First-principles data

[evGW0@r2SCAN] monoclinic Ba2Bi2O7 (C2/m), -3.6% biaxial (010) strain at constant perpendicular cell length: computed band gap = 3.4 eV
[GGA-PBEsol] Ca4Se3 (R-3m): formation energy = -1.7 eV per atom
[HSE] Ag2LiSbS4 (I-42m): formation energy = -0.4 eV per atom
[r²SCAN] Re3Se2Te4 (P-6m2): density of states within about 0.2 eV of the Fermi level = 0.502 states/eV per atom, spin polarisation near the Fermi level = 68.68 %, largest spin moment on one atom = 0.888 μB
[r²SCAN] orthorhombic Ba2Sc2O5 (Pbam), at a pressure of 2 GPa: volume = 15 Å³ per atom
[GGA-PBEsol] hexagonal Y3FeMg5 (P-62m) (remark: not the ground state): lowest optical phonon at the zone centre (negative if imaginary) = 60.67 cm⁻¹
[PBEsol+DMFT] monoclinic Fe5CoNi (Cm): largest lasting moment of a d shell in the paramagnet = 2.181 μB, largest instantaneous moment of a d shell = 2.552 μB
[SevenNet-0 (machine-learned potential)] rhombohedral Rb4TlH5 (R-3m): volume = 26 Å³ per atom